Computed values

Calculations on Mo substituting for Si in chalcopyrite MgSiP2 (I-42d) (1 in 16) with PBEsol+DMFT yield a highest long-lived on-site d-electron moment in the paramagnetic (PM) phase of 1.692 μ_B and a max. instantaneous d moment of 2.269 μ_B.
With r2SCAN-L, we obtain for a tin atom occupying a bismuth lattice site (site 2 of 3) in Bi$_{3}$SbTe$_{6}$ (P2$_{1}$/m, no. 11) (1 out of 12) (remark: doubtful: it includes the strain energy of another functional's geometry) a ΔE$_{sub}$ of 0.4 eV.